{"compound": "La7FeBr12", "space_group": "R-3", "method": "r2SCAN+rVV10", "net moment [μB/atom]": 0.00}
{"compound": "K2Cu3ZrF12", "space_group": "C2", "method": "r2SCAN+U", "net moment [μB/atom]": 0.00}
{"compound": "Cs2TcBr2Cl4", "space_group": "C2/m", "method": "r2SCAN+rVV10", "net moment [μB/atom]": 0.00}
{"compound": "MnIn2SeS3", "space_group": "P1", "method": "r2SCAN+rVV10", "net moment [μB/atom]": 0.00}
{"compound": "Cs3Cu2Cl7", "space_group": "Ccce", "method": "r2SCAN+rVV10", "net moment [μB/atom]": 0.00}
{"compound": "La2AgGa", "space_group": "Fm-3m", "method": "r2SCAN", "net moment [μB/atom]": 0.07}
{"compound": "CrPS4 (chromium thiophosphate)", "space_group": "P-1", "method": "r2SCAN+rVV10", "net moment [μB/atom]": 0.00}
{"compound": "V2WCr2", "space_group": "Cmcm", "method": "r2SCAN", "net moment [μB/atom]": 0.10}
{"compound": "Fr2LiCeBr6", "space_group": "Fm-3m", "method": "r2SCAN+U", "net moment [μB/atom]": 0.10}
{"compound": "C6H8MnO4S2", "space_group": "P2_12_12", "method": "r2SCAN+rVV10", "net moment [μB/atom]": 0.00}
{"compound": "CrSe3", "space_group": "P2_1/m", "method": "r2SCAN+rVV10", "net moment [μB/atom]": 0.00}
{"compound": "Mn(SCN)2·4H2O", "space_group": "P2_1/c", "method": "r2SCAN+rVV10", "net moment [μB/atom]": 0.00}
{"compound": "V3NiRh4", "space_group": "Pmma", "method": "r2SCAN", "net moment [μB/atom]": 0.00}
{"compound": "UNpBr6", "space_group": "C2/m", "method": "r2SCAN+rVV10", "net moment [μB/atom]": 0.00}
{"compound": "NaAgMn2Cl6", "space_group": "R3", "method": "r2SCAN+U", "net moment [μB/atom]": 0.00}
{"compound": "Y2ZnAs", "space_group": "Amm2", "method": "r2SCAN", "net moment [μB/atom]": 0.00}
{"compound": "CoFe2Se4", "space_group": "C2/m", "method": "r2SCAN", "net moment [μB/atom]": 0.00}
{"compound": "Zn2RhO4", "space_group": "P4122", "method": "r2SCAN", "net moment [μB/atom]": 0.14}
{"compound": "K2IrBr6 (potassium hexabromoiridate(IV))", "space_group": "C2/m", "method": "r2SCAN+rVV10", "net moment [μB/atom]": 0.11}
{"compound": "Y2FeC4", "space_group": "Ibam", "method": "r2SCAN", "net moment [μB/atom]": 0.00}
{"compound": "Sr6MnO8", "space_group": "Fm-3m", "method": "r2SCAN+U", "net moment [μB/atom]": 0.00}
{"compound": "YCrS3", "space_group": "Pnma", "method": "r2SCAN", "net moment [μB/atom]": 0.60}
{"compound": "PbMgMnCl6", "space_group": "P-31c", "method": "r2SCAN+U+rVV10", "net moment [μB/atom]": 0.00}
{"compound": "Sc2Ni2Rh4P", "space_group": "I4/mmm", "method": "r2SCAN", "net moment [μB/atom]": 0.05}
{"compound": "Co4Ni2Pd3", "space_group": "C2/m", "method": "r2SCAN", "net moment [μB/atom]": 1.12}
{"compound": "FrNpS2", "space_group": "P6_3/mmc", "method": "r2SCAN+rVV10", "net moment [μB/atom]": 0.00}
{"compound": "Ta2Co3Si", "space_group": "P6_3/mmc", "method": "r2SCAN", "net moment [μB/atom]": 0.07}
{"compound": "Ba2SrTaO6", "space_group": "C2/m", "method": "r2SCAN", "net moment [μB/atom]": 0.10}
{"compound": "Fe3GaB", "space_group": "C2/m", "method": "r2SCAN", "net moment [μB/atom]": 0.00}
{"compound": "Mg2CoCr3S8", "space_group": "R-3m", "method": "r2SCAN", "net moment [μB/atom]": 0.00}
{"compound": "CsKUS3", "space_group": "C2/c", "method": "r2SCAN+rVV10", "net moment [μB/atom]": 0.33}
{"compound": "Li3CeSc2Te6", "space_group": "C2/m", "method": "r2SCAN+rVV10", "net moment [μB/atom]": 0.00}